DFT results

Calculations on a Sb_Ga center in wurtzite GaN (P63mc, No. 186) (charge +2, atom: N with 1 Sb at 1.99 Å and 3 Ga at 2.01 to 2.02 Å, 2.0 Å from the defect) with PBEsol ΔSCF on r2SCAN geometries (remark: such values missed their lab check) yield a N 1s XPS chemical shift relative to the defect-free host of 1.56 eV.

With ωB97M-V/SMD//B3LYP-D4, we obtain for the silicon nitride wet-etch step in which water, aided by H3PO4, cleaves the Si-N bond of the model cluster Si(OH)3-NH2 in aqueous solution (associative pathway, 3 additional explicit waters, etchant concentration 1 mol/L) (remark: this method missed its lab check) an electronic energy of the reactant complex relative to the isolated reactants of -82.2 kJ mol⁻¹, a ΔE‡_el (separated reactants → TS1, Si-O bond formation) of -56.5 kJ mol⁻¹, an electronic energy ΔE of the first intermediate (an adduct) with the separated reactants as zero of -86.4 kJ mol⁻¹, an electronic energy of TS2 (H transfer) relative to the separated reactants of -80.9 kJ mol⁻¹, an electronic energy ΔE of intermediate 2 (adduct) referenced to the free reactants of -86.1 kJ mol⁻¹ and an electronic energy of TS3 (Si-N bond cleavage) relative to the separated reactants of -62.9 kJ mol⁻¹.